{"formula": "CuAl2-type FeSn2", "case": "Nb_Fe, 25% Nb", "xc": "LDA (VWN)", "remark": "not the ground state", "mean density of states in a window of roughly ±0.4 eV centred on EF [states/eV per atom]": 0.747, "spin polarisation near the Fermi level [%]": -23.60, "total magnetization of the cell [Bohr magnetons]": 4.387, "max. atomic spin moment ms [Bohr magnetons]": 2.025}
{"formula": "Cs2PtH4", "sg": "#136", "case": "Cu_Pt, 1 in 4", "xc": "DFT (r2SCAN)", "substitutional energy [eV]": 2.87}
{"formula": "Mg2ZnHgSSe3", "sg": "#6", "xc": "DFT (PBEsol)", "polycrystalline P-wave velocity [km s⁻¹]": 3.993, "transverse acoustic velocity vT in polycrystalline form [km s⁻¹]": 1.881, "θD^el [K]": 215.7}
{"formula": "half-Heusler HfRhAs", "case": "(110) face, 12.7 Å film", "xc": "r2SCAN+SOC", "valence band maximum below the vacuum level [eV]": 3.90}